{"compound": "Mg3NiO4", "space_group": "Cmmm", "method": "DFT-r2SCAN", "m_h* (harmonic average over directions) [mₑ]": 2.417, "modulus of rigidity (Hill average) [GPa]": 127.7, "Hill-averaged Young's modulus [GPa]": 309.3, "largest local magnetic moment (spin contribution) [μB]": 1.673, "VRH Poisson's ratio": 0.211, "longitudinal acoustic velocity (polycrystalline average) [km/s]": 8.895}
{"compound": "Sc2GaAlN4", "space_group": "P4mm", "method": "DFT-PBEsol", "remark": "doubtful: the gap is so narrow that the bands may be inverted", "m_h* (harmonic average over directions) [mₑ]": 0.364}
{"compound": "ZrO₂", "space_group": "Pca2₁", "method": "mBEEF", "m_h* (harmonic average over directions) [mₑ]": 1.993}
{"compound": "C₂₂H₁₈B₂", "space_group": "P2₁/c", "system": "external pressure of 2 GPa", "method": "rVV10", "m_h* (harmonic average over directions) [mₑ]": 2.487}
{"compound": "ordered Cs₀.₅Na₂.₅As", "space_group": "Immm", "method": "DFT-HSE06", "remark": "doubtful", "m_h* (harmonic average over directions) [mₑ]": 0.298}
{"compound": "ordered Hf₀.₇₅Zr₀.₂₅O₂", "space_group": "R3̄m", "system": "external pressure of 5 GPa", "method": "DFT-r2SCAN", "m_h* (harmonic average over directions) [mₑ]": 0.710}
{"compound": "Sn₂Nb₂O₇", "space_group": "C2/m", "method": "optB88-vdW", "m_h* (harmonic average over directions) [mₑ]": 0.762}
{"compound": "Al₄ZrTi₂O₁₂", "space_group": "R3̄", "system": "under uniaxial strain of +3% in the [112̄0] direction", "method": "DFT-r2SCAN", "remark": "doubtful", "m_h* (harmonic average over directions) [mₑ]": 1.340}
{"compound": "KMgCuS₂", "space_group": "P2/c", "method": "HLE16", "remark": "doubtful", "m_h* (harmonic average over directions) [mₑ]": 1.443}
{"compound": "Mg2TiO4", "space_group": "P-3m1", "system": "on the lattice of Mg2SiO4", "method": "BLYP", "m_h* (harmonic average over directions) [mₑ]": 2.224}
{"compound": "MgZn₄Se₄Te", "space_group": "R3m", "system": "using the CdZn₄Se₄Te cell parameters", "method": "DFT-PBEsol", "remark": "doubtful: the gap is so narrow that the bands may be inverted", "m_h* (harmonic average over directions) [mₑ]": 0.332}
{"compound": "Ag3TlZrS4", "space_group": "P-43m", "system": "+0.5% biaxial strain in the (001) plane", "method": "DFT-r2SCAN", "m_h* (harmonic average over directions) [mₑ]": 0.818, "strain energy [meV per atom]": 0.219, "average in-plane stress (tensile positive) [GPa]": 0.300}
{"compound": "C₅Br₈F₄N₂O", "space_group": "C2/c", "method": "r2SCAN+rVV10", "m_h* (harmonic average over directions) [mₑ]": 2.738}
{"compound": "Rb₂Na₂Pb₄SbAs₃", "space_group": "Cm", "method": "DFT-r2SCAN", "m_h* (harmonic average over directions) [mₑ]": 0.420}
{"compound": "C₁₀H₆Ga₂F₄N₄", "space_group": "C2/m", "method": "rVV10", "remark": "doubtful", "m_h* (harmonic average over directions) [mₑ]": 2.227}
{"compound": "Mg₆SnO₈", "space_group": "Fm3̄m", "system": "under biaxial strain of +0.75% in the (001) plane", "method": "DFT-HSE06", "remark": "doubtful", "m_h* (harmonic average over directions) [mₑ]": 1.563}